Calculated properties

F6RbScSn (#1) by PET-MAD-S 1.6 (machine-learned potential) (remark: doubtful) => shear modulus (Hill average) 11.68 GPa, Young's modulus (Hill average) 29.20 GPa, Poisson's ratio (Hill average) 0.250, longitudinal speed of sound in a polycrystal 2.985 km/s, transverse speed of sound in a polycrystal 1.723 km/s, elastic Debye temperature 221.4 K
BaO3Sb (#2) by HSE06 => shear modulus (Hill average) 25.23 GPa, Young's modulus (Hill average) 71.30 GPa, highest zone-centre vibration of the computed cell 645.9 cm⁻¹, Poisson's ratio (Hill average) 0.413, longitudinal speed of sound in a polycrystal 5.036 km/s, transverse speed of sound in a polycrystal 1.937 km/s
Al3GaN2P2 (#156), +4.5% biaxial strain in the (0001) plane, other dimensions held by vdW-DF2 => lowest optical phonon at the zone centre (negative if imaginary) 91.01 cm⁻¹
Ag3Ti2 (#12) by PBEsol => elastic Debye temperature 290.2 K